DFT results

## a-InGaZnO$_4$ at a low density of 5.24 g/cm³, O atom (bonded to 2 In, 1 Ga and 1 Zn; 2.97 Å from the defect) at interstitial H (charge -1; as H on metal; nearest metals Zn at 1.7 Å, Zn at 1.8 Å, In at 3.1 Å, In at 3.4 Å and Zn at 3.7 Å)
r2SCAN meta-GGA results
remark: such values missed their lab check; a learned potential made the glass; the structure isn't a minimum in HSE06; usually not the lowest form at this charge; includes a lasting rearrangement of the glass
electric quadrupole coupling constant C_Q of the O-17 nucleus: 2.84 MHz
asymmetry η$_Q$ of the quadrupole coupling tensor: 0.56